Relaxed structures from a DFT study of an ordered monolayer of the phosphonic acid C11H25O4P (R-PO(OH)2 → RPO3H* + H*, R = 11-hydroxyundecyl, H* on a surface anion) on bare rutile TiO2(110)

They can include metastable forms, forms that only their symmetry keeps from distorting, and reference structures, such as a clean host or a free molecule. Many lattices were held, and may come from another functional. Learned potentials proposed many of the starting structures, and made any amorphous part.

A slab (22 C, 54 H, 34 O, 2 P and 12 Ti atoms), relaxed in rev-vdW-DF2 with the first 18 atoms held:
124
Lattice="4.7614 3.4867 0 -3.8299 5.23 0 0 0 48" pbc="T T F"
H -3.136 5.734 1
H -0.756 7.477 1
H -0.01 4.998 1.433
H 2.371 6.741 1.433
O -1.346 6.812 1.391
O 1.035 8.555 1.391
O -1.915 2.615 2.001
O 0.466 4.358 2.001
Ti 0 0 3.27
Ti 2.381 1.743 3.27
O 0.441 1.895 3.27
Ti -0.725 3.487 3.27
O 2.821 3.639 3.27
O -1.89 5.078 3.27
Ti 1.656 5.23 3.27
O 0.491 6.821 3.27
O -1.915 2.615 4.538
O 0.466 4.358 4.538
O 0.005 0.005 5.315
O -1.433 6.981 5.316
Ti -1.906 2.622 6.534
O -1.466 4.511 6.524
O 0.918 6.257 6.539
O 0.029 2.464 6.561
O 2.418 4.214 6.57
Ti 0.474 4.368 6.626
Ti -2.632 6.102 6.555
Ti -0.25 7.848 6.566
O -3.791 5.213 7.886
O -1.442 6.968 7.878
O -1.928 2.672 8.524
O 0.427 4.404 8.532
O 2.825 3.689 9.743
Ti -0.039 0.073 9.843
Ti 2.367 1.788 9.824
Ti -0.782 3.54 9.792
O 0.43 1.916 9.855
Ti 1.687 5.326 9.891
O 0.464 6.822 9.88
O -1.88 5.127 9.965
O -1.898 2.626 11.049
O 0.528 4.282 11.138
H 0.959 3.607 11.717
O 2.379 2.116 11.85
O 4.562 3.443 11.873
H -1.328 2.72 12.434
P -0.221 7.744 12.701
H -2.63 5.033 12.852
O 0.695 6.553 13.103
O -0.788 2.84 13.301
O -2.029 5.124 13.65
H 0.413 5.787 13.787
H 2.376 4.162 13.911
C 3.104 3.387 14.202
P -1.092 4.027 14.276
H 4.021 3.915 14.524
O 0.176 4.737 14.696
H 1.586 2.071 15.017
C 2.535 2.527 15.347
H 2.009 6.2 15.343
H -0.609 6.92 15.57
C -1.878 3.281 15.698
H -1.15 2.538 16.076
H 1.631 4.194 16.369
H -3.004 4.982 16.428
C 2.293 3.351 16.62
C -2.273 4.248 16.812
H 3.251 3.788 16.966
H -1.39 4.827 17.139
H 0.781 1.999 17.384
H 1.025 6.382 17.64
C 1.658 2.557 17.769
C 1.893 6.972 17.992
H 2.365 1.788 18.137
H 2.635 6.232 18.352
H 0.467 4.178 18.558
H 4.528 3.35 18.805
C 1.206 3.444 18.935
C 1.465 7.861 19.153
H 2.065 4.044 19.296
H -2.436 4.988 19.486
H -0.235 2.046 19.747
H 0.081 6.429 19.991
C 0.598 2.678 20.112
C 0.918 7.067 20.334
H 1.351 1.975 20.521
H 1.699 6.369 20.698
H -0.694 4.258 20.839
H 3.481 3.398 21.118
C 0.083 3.578 21.24
C 0.444 7.947 21.485
H 0.905 4.233 21.591
H -3.487 5.117 21.811
H -1.293 2.132 22.083
C -0.484 2.803 22.431
H -0.901 6.493 22.354
C -0.084 7.165 22.685
H 0.304 2.136 22.835
H 0.713 6.504 23.077
H -1.848 4.311 23.188
H 2.449 3.508 23.38
C -1.013 3.687 23.563
C 3.235 2.847 23.796
H -0.221 4.397 23.87
H 4.051 3.521 24.12
H 2.483 5.677 24.504
H -1.915 6.607 24.678
C -1.465 2.883 24.783
C 2.67 2.115 25.013
H -0.627 2.249 25.127
H 1.218 3.636 25.509
H -0.357 6.762 25.505
H -2.889 4.226 25.73
C 2.028 3.077 26.014
C -1.919 3.747 25.959
H -1.185 4.558 26.129
H 2.762 3.834 26.344
H 0.778 1.555 26.942
C 1.441 2.387 27.236
O -2.089 2.99 27.166
H -1.226 3.043 27.641
H 2.242 1.964 27.872
O 0.61 3.274 28.017
H 1.075 4.129 28.118

A slab (22 C, 54 H, 34 O, 2 P and 12 Ti atoms), relaxed in rev-vdW-DF2 with the first 18 atoms held:
124
Lattice="4.7614 3.4867 0 -3.8299 5.23 0 0 0 48" pbc="T T F"
H -3.136 5.734 1
H -0.756 7.477 1
H -0.01 4.998 1.433
H 2.371 6.741 1.433
O -1.346 6.812 1.391
O 1.035 8.555 1.391
O -1.915 2.615 2.001
O 0.466 4.358 2.001
Ti 0 0 3.27
Ti 2.381 1.743 3.27
O 0.441 1.895 3.27
Ti -0.725 3.487 3.27
O 2.821 3.639 3.27
O -1.89 5.078 3.27
Ti 1.656 5.23 3.27
O 0.491 6.821 3.27
O -1.915 2.615 4.538
O 0.466 4.358 4.538
O -3.812 5.226 5.3
O -1.432 6.969 5.299
O 0.036 2.468 6.546
O -1.458 4.498 6.541
Ti -0.25 7.836 6.549
Ti -1.898 2.611 6.552
O 2.411 4.209 6.558
Ti 0.471 4.357 6.554
Ti -2.632 6.093 6.584
O 0.928 6.244 6.552
O -1.426 6.959 7.849
O -3.818 5.227 7.855
O -1.889 2.638 8.545
O 0.449 4.369 8.55
Ti 1.656 5.262 9.677
O 0.436 1.92 9.753
O 2.823 3.646 9.826
O -1.89 5.061 9.806
Ti -0.009 0.042 9.856
Ti 2.388 1.764 9.851
Ti -0.726 3.512 9.935
O 0.504 6.838 9.873
O 0.515 4.365 11.113
O 2.851 6.081 11.099
O 0.085 0.199 11.849
O 2.2 1.641 11.767
H 0.811 4.602 12.055
H 2.534 5.949 12.073
P -2.525 5.971 12.685
O -1.776 4.755 13.22
O 1.723 5.338 13.218
H 0.413 7.68 13.172
H -0.234 2.255 13.726
C 0.754 1.853 14.012
H 1.465 2.695 13.953
O 0.249 7.291 14.073
H -0.905 4.852 14.172
P 0.992 5.921 14.421
O -0.113 4.974 14.956
C 0.747 1.282 15.445
H -2.316 5.729 15.547
H -0.222 0.792 15.644
H -1.945 3.453 15.584
C 2.051 6.192 15.842
H 2.571 5.232 16.017
H 2.019 2.811 16.272
H 0.298 3.185 16.391
C 1.028 2.365 16.494
H 0.713 7.545 16.884
C 1.251 6.601 17.085
H 0.477 5.839 17.283
C 1.015 1.856 17.935
H 0.048 1.353 18.136
H -1.87 4.057 18.142
H -2.032 6.315 18.074
C 2.122 6.77 18.327
H 2.668 5.829 18.53
H 2.205 3.446 18.803
H 0.467 3.777 18.756
C 1.211 2.98 18.956
H 0.705 8.067 19.311
C 1.282 7.15 19.543
H 0.528 6.358 19.723
C 1.075 2.535 20.414
H 0.106 2.012 20.542
H -1.932 4.696 20.645
H 1.86 1.791 20.651
C -2.679 3.897 20.82
H -2.104 2.987 21.077
H 0.387 4.45 21.14
H 2.132 4.202 21.304
C 1.152 3.695 21.408
H 4.412 3.431 21.692
C 1.178 7.774 21.985
H 0.443 6.964 22.16
C 0.953 3.279 22.866
H -0.007 2.732 22.963
H -2.138 5.426 23.12
H 1.745 2.562 23.156
C -2.858 4.601 23.291
H -2.258 3.729 23.616
H 0.144 5.158 23.571
H 1.904 5.027 23.708
C 0.961 4.461 23.839
H 4.119 4.086 23.986
C 0.918 8.494 24.383
H 0.223 7.656 24.581
C 0.825 4.042 25.303
H -0.101 3.455 25.441
H 1.372 1.022 25.477
H 1.667 3.379 25.573
C -3.221 5.48 25.696
H -1.016 1.606 26.018
H 1.648 5.913 26.016
H -2.69 4.651 26.201
H -0.122 5.803 26.158
C 0.82 5.228 26.266
C -0.463 0.851 26.606
H 3.559 3.567 26.889
O 1.03 4.86 27.637
H 1.031 2.03 27.657
C 0.057 1.554 27.857
H 0.296 4.271 27.929
O -0.81 2.634 28.267
H 3.033 5.778 28.337
H 0.199 0.842 28.691

A slab (22 C, 54 H, 34 O, 2 P and 12 Ti atoms), relaxed in rev-vdW-DF2 with the first 18 atoms held:
124
Lattice="4.7614 3.4867 0 -3.8299 5.23 0 0 0 48" pbc="T T F"
H -3.136 5.734 1
H -0.756 7.477 1
H -0.01 4.998 1.433
H 2.371 6.741 1.433
O -1.346 6.812 1.391
O 1.035 8.555 1.391
O -1.915 2.615 2.001
O 0.466 4.358 2.001
Ti 0 0 3.27
Ti 2.381 1.743 3.27
O 0.441 1.895 3.27
Ti -0.725 3.487 3.27
O 2.821 3.639 3.27
O -1.89 5.078 3.27
Ti 1.656 5.23 3.27
O 0.491 6.821 3.27
O -1.915 2.615 4.538
O 0.466 4.358 4.538
O -3.804 5.226 5.316
O -1.432 6.964 5.308
O 2.429 4.203 6.541
Ti -2.606 6.107 6.546
O 0.918 6.245 6.547
Ti -0.249 7.835 6.536
O 0.032 2.449 6.56
Ti -1.911 2.612 6.561
O -1.459 4.505 6.563
Ti 0.484 4.346 6.653
O -3.809 5.205 7.876
O -1.427 6.982 7.86
O 2.814 6.096 8.536
O 0.505 4.349 8.553
Ti -3.755 5.226 9.742
Ti 2.412 1.803 9.841
O 0.432 1.882 9.806
Ti -0.763 3.422 9.82
O -1.861 5.085 9.831
O 2.868 3.658 9.899
Ti 1.684 5.238 9.946
O 0.506 6.841 9.926
O -1.896 2.623 11.08
O 0.448 4.34 11.148
O 2.247 1.762 11.768
H -0.108 4.605 11.963
O -3.488 5.372 12.127
H 2.76 5.744 12.689
P -2.15 6.003 12.801
H 0.96 8.1 12.778
O -1.19 4.858 13.107
O 2.704 5.41 13.641
H 0.361 2.334 13.98
O 0.861 7.211 14.011
C 1.289 1.794 14.228
H 2.11 2.534 14.21
H -0.219 4.814 14.211
P 1.566 6 14.571
O 0.55 4.84 14.903
C 1.196 1.15 15.616
H 0.248 0.591 15.703
H -1.818 5.648 15.748
H -1.624 3.522 16.061
C 2.379 6.214 16.162
H 2.922 5.269 16.354
H 0.575 3.019 16.517
C 1.301 2.213 16.717
H 2.3 2.692 16.651
H 0.857 7.453 17.081
H 0.629 5.716 17.332
C 1.396 6.511 17.297
C 1.084 1.678 18.132
H 0.105 1.158 18.179
H -1.98 6.145 18.372
H -1.899 3.91 18.623
C 2.074 6.62 18.661
H 0.396 3.577 18.894
H 2.59 5.668 18.895
C 1.111 2.784 19.189
H 2.111 3.264 19.192
H 0.534 7.88 19.49
H 0.313 6.158 19.827
C 1.08 6.956 19.768
H -0.21 1.803 20.597
C 0.775 2.313 20.606
H 1.513 1.553 20.93
H -2.278 4.462 21.077
C 1.714 7.155 21.142
H 0.016 4.22 21.275
H 2.247 6.233 21.447
C 0.741 3.457 21.619
H 1.728 3.961 21.63
H 3.952 3.193 21.85
C 0.686 7.536 22.203
H -0.06 6.723 22.301
H -0.587 2.497 23.041
C 0.383 3.033 23.045
H 1.135 2.307 23.411
H -2.744 5.186 23.466
C 1.28 7.853 23.573
H -0.481 4.912 23.676
C 0.309 4.215 24.013
H 1.26 4.782 23.956
H 1.844 6.981 23.957
H 3.446 3.864 24.121
C 4.038 3.044 24.574
H -0.505 7.44 24.727
H -0.874 3.225 25.542
C 0.061 3.809 25.466
H 0.583 0.807 25.75
H 0.878 3.147 25.802
C 4.568 3.525 25.925
H 2.923 4.881 26.139
H 0.82 5.702 26.185
H -0.952 5.563 26.261
C -0.005 5.007 26.412
H 1.235 7.929 26.468
C 3.445 4.134 26.764
H 2.696 3.364 27.017
O 0.161 4.664 27.796
H 0.113 1.85 27.874
C -0.864 1.365 28.033
H -0.587 4.09 28.08
O -1.761 2.437 28.394
H 2.088 5.563 28.453
H 4.01 4.145 28.876

A slab (22 C, 56 H, 47 O, 2 P and 18 Ti atoms), relaxed in rev-vdW-DF2 with the first 27 atoms held:
145
Lattice="-8.5913 1.7433 0 1.4492 -6.9734 0 0 0 48" pbc="T T F"
H -6.449 -4.726 1
H -4.068 -2.983 1
H -1.687 -1.239 1
H -3.322 -5.462 1.433
H -0.941 -3.719 1.433
O -4.658 -3.648 1.391
O -2.277 -1.905 1.391
H -7.152 -0.232 1.433
O -8.488 1.582 1.391
O -0.466 -4.358 2.001
O -6.676 -0.872 2.001
O -4.296 0.872 2.001
O -5.202 -5.382 3.27
Ti -1.656 -5.23 3.27
O -2.821 -3.639 3.27
Ti -4.761 -3.487 3.27
Ti 0.725 -3.487 3.27
O -6.701 -3.335 3.27
O -0.441 -1.895 3.27
Ti -2.381 -1.743 3.27
O -4.321 -1.591 3.27
Ti -5.486 0 3.27
Ti 0 0 3.27
O -1.94 0.152 3.27
O -0.466 -4.358 4.538
O -6.676 -0.872 4.538
O -4.296 0.872 4.538
O -4.732 -3.51 5.316
O -2.354 -1.769 5.31
O -8.56 1.722 5.313
O -0.892 -6.277 6.524
O -7.091 -2.782 6.517
Ti -3.547 -2.645 6.543
O -4.711 -1.039 6.531
Ti -1.163 -0.885 6.526
Ti -5.928 -4.366 6.564
Ti -0.435 -4.378 6.62
O -2.385 -4.22 6.577
O -0.004 -2.477 6.581
Ti -6.651 -0.887 6.622
Ti -4.277 0.846 6.571
O -6.219 1.009 6.571
O -7.14 -5.216 7.877
O -4.76 -3.488 7.884
O -2.366 -1.746 7.86
O -0.38 -4.439 8.529
O -6.611 -0.936 8.544
O -4.271 0.831 8.529
Ti -1.623 -5.313 9.77
O -2.776 -3.684 9.78
Ti -4.718 -3.53 9.833
O -0.375 -1.936 9.764
Ti -2.337 -1.83 9.759
Ti -8.557 1.689 9.798
O -5.19 -5.429 9.859
Ti -7.736 -1.735 9.882
O -4.256 -1.638 9.927
O -1.922 0.102 9.88
O -6.676 -3.386 9.956
Ti -5.411 -0.002 9.986
O -2.769 -6.116 11.085
O -0.499 -4.302 11.135
O -6.631 -0.895 11.122
H -1.014 -3.63 11.647
O -4.591 -3.638 11.811
O -2.047 -1.956 11.859
O -0.212 -0.187 11.916
H -3.225 0.505 12.267
H -5.809 -1.207 12.439
P -1.446 -0.786 12.66
H -6.772 -4.395 12.823
O -2.532 0.303 12.989
P -5.041 -3.1 13.157
O -5.201 -1.538 13.198
O -6.414 -3.743 13.548
H -3.675 -5.607 13.879
H -0.314 -3.313 13.955
H -2.867 -3.189 14.006
H -7.576 -0.403 13.951
C -0.929 -1.251 14.321
C -3.841 -3.502 14.417
C 0.068 -2.403 14.457
C -3.808 -4.991 14.787
H -0.514 -0.325 14.761
H -1.857 -1.465 14.878
H -4.776 -5.281 15.235
H -1.706 -5.038 15.284
H -4.053 -2.879 15.304
H -3.983 -0.42 15.441
H 0.866 -4.77 15.58
H -6.352 -1.93 15.681
C -2.672 -5.267 15.774
C 0.328 -2.715 15.936
C -7.331 -2.16 16.141
C -4.088 0.272 16.297
H -0.64 -2.917 16.437
H -7.844 -0.072 16.431
H -2.763 -4.572 16.633
H -5.058 0.032 16.777
H -1.986 0.272 16.822
H -2.807 -2.096 17.087
H -6.628 -4.617 17.151
H -5.225 -3.546 17.266
C -2.959 0.052 17.304
C -7.121 -2.561 17.599
C -6.202 -3.776 17.735
C -2.929 -1.353 17.901
H -1.612 -6.184 18.125
H 0.492 -4.529 18.067
H -6.693 -1.71 18.167
H -3.91 -1.573 18.366
H -0.839 -1.372 18.467
H -1.764 -3.71 18.713
H -6.894 0.697 18.684
H -4.064 -5.173 18.762
C -1.824 -1.563 18.936
C -5.965 -4.233 19.173
C -5.019 -5.431 19.261
C -1.848 -2.968 19.532
H -6.932 -4.492 19.645
H -1.931 -0.821 19.749
H -5.541 -3.394 19.761
H -2.831 -3.136 20.012
H 0.243 -3.021 20.108
H -0.68 -5.364 20.179
H -5.491 -0.921 20.192
H -4.217 0.304 20.213
C -0.745 -3.237 20.558
C -5.128 -0.032 20.74
C -6.172 1.086 20.69
C -0.787 -4.685 21.045
H -7.112 0.757 21.175
H -4.357 -5.021 21.275
H -0.864 -2.543 21.412
H -1.775 -4.891 21.494
H -7.298 -3.08 21.635
C 0.29 -5.033 22.051
O -3.589 -1.298 22.191
H -2.793 -0.719 22.178
C -4.737 -0.441 22.159
O 0.171 -6.449 22.347
H -5.563 -0.998 22.638
H -4.558 0.464 22.773
H 0.869 -6.7 22.979
H 0.165 -4.442 22.978

A slab (22 C, 56 H, 47 O, 2 P and 18 Ti atoms), relaxed in rev-vdW-DF2 with the first 27 atoms held:
145
Lattice="-8.5913 1.7433 0 1.4492 -6.9734 0 0 0 48" pbc="T T F"
H -6.449 -4.726 1
H -4.068 -2.983 1
H -1.687 -1.239 1
H -3.322 -5.462 1.433
H -0.941 -3.719 1.433
O -4.658 -3.648 1.391
O -2.277 -1.905 1.391
H -7.152 -0.232 1.433
O -8.488 1.582 1.391
O -0.466 -4.358 2.001
O -6.676 -0.872 2.001
O -4.296 0.872 2.001
O -5.202 -5.382 3.27
Ti -1.656 -5.23 3.27
O -2.821 -3.639 3.27
Ti -4.761 -3.487 3.27
Ti 0.725 -3.487 3.27
O -6.701 -3.335 3.27
O -0.441 -1.895 3.27
Ti -2.381 -1.743 3.27
O -4.321 -1.591 3.27
Ti -5.486 0 3.27
Ti 0 0 3.27
O -1.94 0.152 3.27
O -0.466 -4.358 4.538
O -6.676 -0.872 4.538
O -4.296 0.872 4.538
O -4.746 -3.489 5.306
O -2.359 -1.749 5.309
O -8.578 1.74 5.307
Ti -5.95 -4.368 6.522
Ti -0.462 -4.374 6.542
O -2.392 -4.214 6.543
O -6.22 1.017 6.544
O -0.897 -6.257 6.558
O -7.106 -2.77 6.557
Ti -3.549 -2.612 6.555
O -0.007 -2.472 6.552
O -4.723 -1.024 6.551
Ti -6.658 -0.869 6.564
Ti -1.184 -0.894 6.592
Ti -4.289 0.871 6.639
O -4.743 -3.493 7.864
O -2.366 -1.751 7.865
O -8.559 1.723 7.864
O -0.491 -4.367 8.52
O -6.63 -0.848 8.536
O -2.862 -6.073 8.571
Ti -7.838 -1.752 9.644
Ti -4.769 -3.454 9.782
O -6.723 -3.348 9.782
O -0.431 -1.909 9.793
O -4.301 -1.553 9.831
O -1.925 0.173 9.804
Ti -8.58 1.732 9.818
O -5.194 -5.366 9.917
Ti -1.637 -5.259 9.907
O -2.826 -3.624 9.894
Ti -2.383 -1.758 9.882
Ti -5.436 0.05 9.98
O -2.819 -6.081 11.137
O -0.427 -4.34 11.093
O -6.707 -0.897 11.108
O -4.877 -3.315 11.756
H -0.445 -3.727 11.915
O -2.227 -1.606 11.852
H -7.282 -0.728 11.927
O -0.122 -0.172 11.884
H -2.865 -5.12 12.407
P -0.928 -1.295 12.652
H -6.152 -5.064 12.895
O -0.051 -2.535 12.864
O -2.982 -4.409 13.131
P -4.425 -3.794 13.119
O -5.43 -4.899 13.617
H -4.022 -1.582 13.698
H -0.227 -5.537 13.783
H -3.14 0.47 13.988
H -6.562 -2.082 14.082
C -4.411 -2.438 14.277
C -1.305 -0.644 14.293
C -0.681 -6.334 14.399
H -1.784 -1.473 14.844
H -0.313 -0.503 14.762
C -5.789 -2.118 14.872
H -5.645 0.037 14.878
H -3.687 -2.663 15.076
H -1.389 -3.843 15.41
H -6.082 -2.93 15.564
C -5.753 -0.782 15.614
H -2.732 -4.96 15.674
H -7.899 -0.622 15.849
C -0.79 -5.868 15.857
C -1.731 -4.679 16.05
H 0.221 -5.612 16.233
H -4.855 -0.746 16.261
H -5.515 -5.348 16.388
C -6.989 -0.533 16.474
H -2.592 0.26 16.483
H -2.563 -2.217 17.033
H -7.064 -1.329 17.243
C -6.956 0.832 17.161
H -3.857 -3.411 17.251
C -1.862 -4.208 17.499
H -0.482 -0.813 17.6
C -2.881 -3.077 17.657
H -5.996 0.943 17.703
H -0.876 -3.875 17.879
H -2.165 -5.064 18.136
H -6.655 -3.761 18.051
C -8.111 1.051 18.135
H -3.703 -0.59 18.572
C -6.633 -4.557 18.822
H -5.044 -1.73 18.762
H -8.093 0.255 18.907
C -3.082 -2.593 19.092
H -0.159 -6.272 19.239
C -4.07 -1.43 19.196
H -5.678 -4.435 19.369
H -2.107 -2.275 19.509
H 0.743 -3.944 19.667
H -3.436 -3.431 19.723
C 0.791 -6.106 19.786
H -3.214 -5.853 20.073
H -6.133 0.152 20.26
C 0.742 -4.729 20.45
C -4.277 -0.933 20.628
H -0.617 0.088 20.572
H -1.392 -4.789 20.71
C -5.132 0.334 20.693
H -6.932 -2.829 21.049
H -0.643 -2.421 21.132
H -3.292 -0.732 21.09
H -4.736 -1.737 21.233
C -0.5 -4.572 21.328
C -0.675 -3.187 21.936
O -4.3 -4.73 22.032
H -0.485 -5.324 22.139
C -5.275 0.873 22.106
H -2.612 -3.509 22.208
H 0.149 -2.959 22.635
H -4.299 0.85 22.626
O -1.882 -3.069 22.697
H -5.988 0.259 22.688
H -4.616 -4.468 22.917

A slab (22 C, 56 H, 47 O, 2 P and 18 Ti atoms), relaxed in rev-vdW-DF2 with the first 27 atoms held:
145
Lattice="7.142 5.2301 0 -3.8299 5.23 0 0 0 48" pbc="T T F"
H -3.136 5.734 1
H -0.756 7.477 1
H 1.625 9.221 1
H -0.01 4.998 1.433
H 2.371 6.741 1.433
O -1.346 6.812 1.391
H 4.751 8.485 1.433
O 1.035 8.555 1.391
O 3.415 10.299 1.391
O -1.915 2.615 2.001
O 0.466 4.358 2.001
O 2.846 6.102 2.001
Ti 0 0 3.27
Ti 2.381 1.743 3.27
O 0.441 1.895 3.27
Ti -0.725 3.487 3.27
Ti 4.761 3.487 3.27
O 2.821 3.639 3.27
O -1.89 5.078 3.27
Ti 1.656 5.23 3.27
O 5.202 5.382 3.27
O 0.491 6.821 3.27
Ti 4.037 6.973 3.27
O 2.871 8.565 3.27
O -1.915 2.615 4.538
O 0.466 4.358 4.538
O 2.846 6.102 4.538
O -3.818 5.226 5.304
O -1.431 6.972 5.303
O 0.951 8.717 5.311
Ti -1.901 2.615 6.547
O -1.457 4.506 6.545
Ti -2.639 6.088 6.513
O 0.921 6.248 6.541
Ti -0.23 7.85 6.548
O 3.3 7.99 6.549
O 0.039 2.465 6.557
O 2.415 4.205 6.552
Ti 0.48 4.362 6.604
O 4.796 5.948 6.558
Ti 2.854 6.094 6.591
Ti 2.125 9.573 6.603
O -3.799 5.221 7.853
O -1.424 6.971 7.861
O 0.942 8.705 7.874
O -1.915 2.629 8.521
O 0.481 4.396 8.556
O 2.818 6.099 8.552
Ti 4.033 6.95 9.707
Ti 2.375 1.762 9.757
O 0.431 1.911 9.765
Ti -0.668 3.488 9.809
O -1.877 5.085 9.826
O 5.221 5.407 9.795
Ti 3.326 10.434 9.817
Ti 4.745 3.518 9.905
O 2.807 3.653 9.867
O 0.481 6.839 9.924
O 2.876 8.572 9.856
Ti 1.605 5.221 10.021
O 0.417 4.355 11.115
O 2.896 6.125 11.136
O 5.211 7.821 11.093
O 0.138 0.139 11.823
O 4.778 3.603 11.813
O 2.183 1.703 11.875
H 4.836 8.233 11.904
H 2.887 6.682 12.024
H -0.67 4.576 12.317
P -2.461 5.841 12.614
H -0.314 7.034 12.836
O -1.481 4.63 12.925
O 2.888 7.722 13.127
P 1.461 8.231 13.147
O 0.487 7.006 13.453
H -0.985 2.052 13.695
H 2.867 4.475 13.91
H 0.321 3.193 14.045
H 5.312 5.216 13.964
C 0.891 1.115 14.261
C -0.132 2.242 14.372
C 4.976 4.26 14.401
H -3.317 5.421 14.734
H 1.829 1.37 14.788
C 3.496 4.339 14.81
H 3.198 3.376 15.263
H 3.429 6.44 15.294
H 4.614 8.492 15.318
H 1.784 9.276 15.276
H 1.086 5.5 15.463
C -0.633 2.357 15.812
H -1.268 4.42 15.772
C 3.223 5.477 15.795
C -1.693 3.432 16.025
H 6.098 6.609 16.127
C 1.785 5.473 16.32
H 0.228 2.551 16.482
H 3.926 5.403 16.649
H 1.685 7.596 16.701
H 1.59 4.524 16.858
H -0.653 6.674 16.962
H 3.002 9.57 17.045
C 1.493 6.653 17.248
C -2.217 3.443 17.459
H -2.876 5.503 17.463
C -3.279 4.506 17.723
H 4.516 7.676 17.71
C 0.068 6.679 17.803
H 3.779 3.586 18.104
H 2.212 6.648 18.092
H -1.368 3.603 18.153
H -0.126 5.748 18.372
H 1.473 2.654 18.507
C 3.629 2.662 18.696
H 5.236 5.368 18.807
H -0.633 1.333 19.069
C 3.37 9.753 19.168
C 2.231 2.682 19.315
C 6.133 5.583 19.421
H 2.979 8.755 19.443
H 0.559 7.928 19.503
H 2.16 4.826 19.594
H -2.915 4.707 19.843
H 2.074 1.762 19.911
H -0.172 3.926 19.954
C 1.981 3.912 20.193
H 5.155 7.768 20.623
H 3.784 6.657 20.651
C 0.567 3.954 20.776
C 5.733 5.712 20.891
H 2.727 3.936 21.012
H 0.52 6.105 21.008
C 4.761 6.867 21.125
H 5.315 4.757 21.26
H 0.383 3.056 21.394
H 6.649 5.881 21.492
C 0.315 5.197 21.608
O -1.07 5.199 22.035
H -2.638 3.925 22.461
H 0.982 5.214 22.49
H -1.204 5.952 22.639
C 4.552 7.212 22.597
O 3.88 8.464 22.772
H 3.93 6.453 23.101
H 5.533 7.224 23.117

A slab (11 C, 29 H, 30 O, 1 P and 12 Ti atoms), relaxed in rev-vdW-DF2 with the first 18 atoms held:
83
Lattice="4.7614 3.4867 0 -3.8299 5.23 0 0 0 48" pbc="T T F"
H -3.136 5.734 1
H -0.756 7.477 1
H -0.01 4.998 1.433
H 2.371 6.741 1.433
O -1.346 6.812 1.391
O 1.035 8.555 1.391
O -1.915 2.615 2.001
O 0.466 4.358 2.001
Ti 0 0 3.27
Ti 2.381 1.743 3.27
O 0.441 1.895 3.27
Ti -0.725 3.487 3.27
O 2.821 3.639 3.27
O -1.89 5.078 3.27
Ti 1.656 5.23 3.27
O 0.491 6.821 3.27
O -1.915 2.615 4.538
O 0.466 4.358 4.538
O -3.798 5.214 5.317
O -1.426 6.945 5.315
O 0.044 2.447 6.547
O 2.43 4.194 6.52
Ti 0.493 4.341 6.526
O -1.441 4.503 6.589
Ti -2.621 6.084 6.552
O 0.917 6.23 6.566
Ti -0.253 7.82 6.56
Ti -1.899 2.598 6.669
O 2.382 1.781 7.889
O 0.952 8.678 7.872
O 0.566 4.311 8.532
O 2.864 6.047 8.552
O -1.808 5.057 9.739
Ti -0.614 3.48 9.769
Ti -3.754 5.16 9.781
O 0.408 1.824 9.864
O 0.509 6.767 9.894
Ti -1.396 6.945 9.862
O 2.91 3.628 9.967
Ti 1.661 5.116 9.955
O 0.479 4.293 11.045
O -1.907 2.684 11.235
H -2.426 3.427 11.654
O 2.17 1.653 11.83
O -3.391 4.998 11.843
H -0.78 2.152 12.399
P 1.065 0.94 12.641
O -0.088 1.921 13.099
H -0.344 4.624 13.176
H 0.014 6.222 13.813
C -0.527 5.284 14.039
C -2.024 5.595 14.176
H 1.754 3.745 14.323
H -2.594 4.704 14.494
H -2.201 6.374 14.938
H 2.084 5.313 15.064
C 1.538 4.36 15.218
C 0.036 4.631 15.299
H -0.493 3.674 15.475
H -0.051 7.942 15.561
H -0.176 5.268 16.181
H 4.123 4.296 16.26
C 3.561 3.357 16.435
C 2.067 3.667 16.474
H 1.502 2.726 16.633
H 1.976 6.995 16.806
H 1.847 4.292 17.362
H -2.47 5.095 17.506
C -3.019 4.146 17.681
C 0.241 7.914 17.71
H -0.302 6.96 17.864
H -0.809 2.527 17.95
H 3.819 3.309 18.588
H -0.413 4.096 18.672
C -0.984 3.164 18.841
C -2.478 3.476 18.946
H 1.721 6.028 19.134
H 1.107 1.598 19.163
H -2.664 4.128 19.82
O 0.985 2.174 19.941
C -0.419 2.46 20.068
H -0.99 1.532 20.274
H -0.503 3.105 20.957
